Ru-Pt-Ni-Al compound Ru₃Pt₄NiAl₄ (space group Cm, monoclinic), Au replacing Pt (AuPt) (next to 3 Al and 5 Ru), substitution level 1/12
functional: PET-OMAD-S (machine-learned potential)
substitution energy: 0.84 eV

Cu₂CdSnTe₄ (copper cadmium tin telluride) (space group I4̄2m, tetragonal), Mg replacing Cu (MgCu), substitution level 1/8
functional: r2SCAN+D3(BJ)
remark: doubtful: it includes the strain energy of another functional's geometry
substitution energy: -1.04 eV

Na₂LiTaS₄ (sodium lithium tantalum sulfide) (space group P4̄2m, tetragonal), Zr replacing Ta (ZrTa), substitution level 1/4
functional: HSE06
substitution energy: 1.28 eV

TiNb₃C₂P₂ (space group P3m1, trigonal), S replacing P (SP) (next to 3 Nb and 3 Ti), substitution level 1/8
functional: HSE06
substitution energy: -0.39 eV